Computed values

Formula, Space group, System, Theory, Remark, Result, observed
single ruthenium adatom on ruthenium (0001) with silicon on a quarter of the top-layer lattice sites, -, -, PBEsol, the added element's arrangement is assumed, "d(ad–Si), shortest, most stable site 2.26 angstrom; z_ad − z_top(clean) at the lowest-energy site 1.45 angstrom; Bader charge at the lowest-energy site -0.42 e; magnitude of the adatom's Hirshfeld magnetic moment (spin only) at the lowest-energy site 0.00 Bohr magnetons", -
"m-phase Hf₀.₅Zr₀.₅O₂ (P21/c), Y dopant at 6.25% of cation sites, O vacancies at 1.56% (charge-compensating) and 3.12% (uncompensated) of O sites", -, "stress-free, one quasi-random Hf15Zr15Y2O61 cell", LDA, "not checked against measurements; the gap is narrow, which makes responses unsure; only r2SCAN+rVV10 found the lowest electronic state", mean static dielectric constant at fixed strain 19.7; average high-frequency dielectric constant ε_∞ 5.77; lowest principal clamped static permittivity ε^S 17.5; intermediate principal clamped static permittivity ε^S 20.4; maximum principal value of the clamped static dielectric tensor (constant strain) 21.1, -
splitting of the silicon model compound SiH(SiH₃)₂-SiH₃ at the Si-Si bond by the NH₂O⁻ anion in water, -, "3 further explicit waters, etchant at 1 mol/L, associative path", ωB97M-V/C-PCM//B3LYP-D4, this method missed its lab check, ΔG‡ at 25 °C (maximum rise in G from the reactants or any prior minimum) 55.7 kJ/mol; log10 of the per-bond transition state theory rate in s⁻¹ at 25 °C in 1 M etchant 3.0, -
an isolated pair of neutral La and Bi atoms, -, "lowest electronic state found, spin-unrestricted", scalar-relativistic r2SCAN, "spin-contaminated, so the true ground state's may differ", number of spin-up minus spin-down electrons with the atoms 0.7 Å apart 2, -
gaseous Mg(NMe2)2, -, name: bis(dimethylamido)magnesium, B2GP-PLYP-D3(BJ)//ωB97X-D3(BJ), not checked against measurements, IE_v 7.46 eV; adiabatic ionization potential 7.20 eV; adiabatic electron affinity 0.44 eV; vertical detachment energy of the anion 1.04 eV, -
am-InGaZnO₄, -, "In atom (bonded to 5 O; 3.63 Å from the defect) at interstitial H (charge -1; as H on metal; nearest metals Ga at 1.6 Å, In at 2.5 Å, In at 2.8 Å, In at 3.1 Å and Ga at 3.2 Å)", LAK on r2SCAN geometries, "such values missed their lab check, which had only other elements; a learned potential made the glass; usually not the lowest form at this charge", ¹¹⁵In quadrupolar coupling constant C_Q -98 MHz, -
WSi₂, "I4/mmm, no. 139", "C11b structure, under a constant hydrostatic tension of 2 GPa", r²SCAN, -, unit cell dimension a 3.221 angstrom; c-axis lattice parameter 7.819 angstrom, "WSi2 (MoSi2 type, I4/mmm) at ambient pressure: a = 3.212, c = 7.835 Å"
ζ-Nb₂O₅, -, "Al interstitial (Alᵢ), in the growth that favours it most, with chemical potentials relative to the elements of -3.64 eV for Al", r2SCAN with HSE06 band edges, a lower state may be missing; not checked against measurements, ΔE_f(q = +3) with the Fermi energy at the VBM -9.35 eV; defect formation energy at mid-gap -3.26 eV, -
"aqueous conversion of [In(C3H4N2)2(H2O)4]³⁺ (octahedral, singlet, ligand bound by 2 ring N, protonated at ring N ×2) to [In(C3H4N2)2(H2O)5]³⁺ (pentagonal bipyramidal, singlet, ligand bound by 2 ring N, protonated at ring N ×2)", -, "balanced by liquid water; ligand, in any protonation state: imidazole", LC-ωPBE-D3(BJ)/SMD//B3LYP-D4 with no outer waters, not checked against measurements, ΔG°(25 °C) 16.6 kJ/mol, -
amorphous Si₃N₄ with 4.3×10¹⁴ cm⁻² NH₂ and 4.3×10¹⁴ cm⁻² NH, -, "(1,3-cyclohexadiene)(p-cymene)ruthenium adsorbed on a full inhibitor layer of acetic acid (bound by AcOH + NH2* → C2H3O2* + NH3; 4.3 per nm²), less one molecule per cell,, 1.16 nm² cell", r2SCAN+rVV10, one patch of a glass that a learned potential made; the slab has a lower form, "d_min(H_molecule–O_inhibitor) 2.37 angstrom; Δz of the precursor's Ru from the undisturbed layer's top heavy atom, positive above it 1.4 angstrom; net Bader charge of the adsorbed molecule 0.03 e", -
a-HfO₂/a-In₃GaZn₂O₈ interface with a nearby oxygen vacancy, -, 5.1 Å into the amorphous HfO2 from interface 1, TASK, one site in one model; shallow levels aren't counted; the defect moves or rebonds away from this site; a lower structure may be missing, stable charge state across the a-In₃GaZn₂O₈ band gap 2 e, -
AgAuZn₂, "Fm3̄m, no. 225", r2SCAN structure, LAK + Boltzmann transport with a constant relaxation time, the same calculation in r2SCAN missed its lab check on Hall coefficients for a constant mean free path, weak-field ordinary Hall coefficient at 295 K 0.529 ×10⁻¹⁰ m³/C, -
wurtzite AlN with Zn on 33.3% of the cation sites and Ta on 16.7% of the cation sites, -, "stress-free, one quasi-random Al24Zn16Ta8N48 cell, lowest unconstrained path found for polarization reversal in 48 formula units", r2SCAN+rVV10, -, V‡ per cation site 23.58 Å³; c/a ratio at the transition state 1.629; calculated electronic band gap (at the transition state) 1.6 eV, -
Si-terminated NbSi₂(101̄2) with one Nb atom 0.7 Å below the surface replaced by Ta, -, -, BEEF-vdW on rescaled rev-vdW-DF2 geometries, the same calculation in rev-vdW-DF2 missed its lab check on pure metals, Ta-for-Nb substitution energy vs. solid tantalum and niobium 0.27 eV; segregation energy relative to the equivalent site 4.1 Å below the surface (negative if this site is favored) 0.07 eV, -
4H-SiC, -, "native C interstitial adjacent to Si-site P (Cᵢ–P_{Si}), 4H polytype, charge +1, spin 1, on the hexagonal site of Si, about Cs symmetry, nucleus: Si with 4 C at 1.82 to 1.90 Å, 2.56 Å from the atom with the most spin", r2SCAN on HSE06 geometries, -, atomic spin population (Voronoi partitioning) 0.031 electrons, -
"3-atom W cluster on the bare, p(2×2)-reconstructed Si(100) surface with buckled dimers", -, "lowest form found, unreacted with the surface", rev-vdW-DF2, the same calculation in r2SCAN+rVV10 missed its lab check; may include a change of the surface itself; an atom lies within the surface; a cluster reacted with the surface in this method; the flat form isn't level, energy released per atom when isolated adatoms aggregate into the cluster (positive if exothermic) 0.74 eV, -
the aqueous cleavage of the Si-N bond of Si(NH2)2(OH)-NHSiH3 (a cluster model of silicon nitride) by two HF, -, "3 further explicit waters, etchant at 1 mol/L, its parts already together, an alternative to the lowest path found, associative path", LC-ωPBE-D3(BJ)/SMD//B3LYP-D4, this method missed its lab check; ωB97M-V's Si-N barriers are far below those from measured etch rates, ΔG‡ at 25 °C (maximum rise in G from the reactants or any prior minimum) 58.1 kJ/mol, -
clean Rh(111), -, "F atom (bonded to C; F-C 1.35 Å; one of 4 alike) of intact adsorbed hexafluorobutadiene, coverage 1.01 per nm²", RPBE ΔSCF on r2SCAN+rVV10 geometries, "its lab check passed, but had no case like this", "E_B(F 1s) (E_F = 0, calibrated to one experimental line) 685.41 eV", -
gas-phase reaction SiH3(NEtMe) → SiH3 + NEtMe, -, -, PBE0-D3(BJ), not checked against measurements, BDE_298 351.4 kJ/mol; reaction entropy at 298 K and 1 bar 170 J/(mol K), -
reaction WO(OH)₂(g) + e⁻ → W(OH)₂(g) + O⁻(g), -, -, PBE0-D3(BJ)//ωB97X-D3(BJ), not checked against measurements; a ground state's spin is unsure, minimum energy thermochemically required for the reaction at 0 K 6.14 eV, -
pristine W(110) compared with an amorphous Si₃N₄ surface carrying 4.3 NH₂ and 4.3 NH groups per nm², -, "initial uptake of HfCl4 after the inhibitor (dimethylamino)dimethyl(octyl)silane (100 Pa; a full layer wherever it stays), precursor at 10 Pa", transition-state theory on r2SCAN+rVV10 (no better than guessing on published processes), "this method missed its lab check on sticking probabilities; first steps on ideal surfaces, not a film's selectivity; one patch of a glass that a learned potential made; the slab has a lower form; this approach missed its lab check on selectivity; uptake on Si3N4 may be too high; uptake on W(110) is rough", log10 of the ratio of the uptake rate on W(110) to that on Si₃N₄ at 150 °C -6.4; log10 of the ratio of the uptake rate on W(110) to that on Si₃N₄ at 250 °C -6.0; log10 of the ratio of the uptake rate on W(110) to that on Si₃N₄ at 350 °C -6.4, -
pair of neutral As and Sn atoms in vacuum, -, "lowest electronic state found, relative to the separate atoms", scalar-relativistic MP2, not checked against measurements, pair potential V(r) at r = 1.4 Å 29.79 eV; pair potential V(r) at r = 1.5 Å 18.58 eV; pair potential V(r) at r = 1.6 Å 11.04 eV; pair potential V(r) at r = 1.8 Å 2.566 eV; pair potential V(r) at r = 2 Å -0.997 eV; pair potential V(r) at r = 2.2 Å -2.191 eV, -
splitting of chemisorbed SiHI₂ into adsorbed SiI₂ and a hydrogen adatom on Si-terminated TaSi₂(101̄2), -, -, harmonic transition-state theory on optB88-vdW//rev-vdW-DF2, the same calculation in rev-vdW-DF2 missed its lab check on barriers, log₁₀ of the forward rate constant k_f (s⁻¹) at 200 °C 10.8; log₁₀ of the forward rate constant k_f (s⁻¹) at 300 °C 11.2; log₁₀ of the forward rate constant k_f (s⁻¹) at 400 °C 11.5; log10 of the backward rate constant in site⁻¹ s⁻¹ at 300 °C and unit coverages 10.6, -
a free-standing (011) film of 8 cation layers cut from non-polar orthorhombic (Pbcn) ZrO2, -, "indexed on a 5.0 × 5.6 × 5.2 Å cell, with 3 H2O taken up on each face per 38 Å² cell", PBEsol on r2SCAN+rVV10 geometries, the same calculation in r2SCAN+rVV10 missed its lab check; the Pbcn crystal isn't quite a minimum, "E_surf (mean of both faces, relative to the crystal and free H2O at 0 K) -0.2 J m⁻²", -